Computed values

HISS run on V_O near the SiO2/Si(110) interface, 3.5 Å from interface 1 in a-SiO2, coordinated by 2 Si (remark: one site in one model; shallow levels aren't counted) finished: thermodynamically stable charge state across the entire band gap of Si = 0.00 e